Q: What does r2SCAN+rVV10 give for the band of the antisymmetric Si-N stretch of N bonded to Hf and two Si (one mode per cell) at the reacting site after the step N-HfCl2(NH2)* + NH3 → N-HfCl(NH2)2* + HCl (earlier: HfCl4 binds at N-H and loses Cl as HCl, then NH3 replaces the grafted group's Cl with NH2, releasing HCl) on β-Si$_{3}$N$_{4}$(0001) surface terminated with 6.0 NH$_{2}$ and 6.0 NH per nm² (1.5 nm² surface cell) (remark: the product may have lower forms)?
A: The mean bond length ⟨r⟩ of the stretching bonds is 1.689 Å, the Cartesian spring constant between the bonded atoms along the internuclear axis is 21.3 eV/Å² and the relative weight of the specified vibration in the band is 66 %.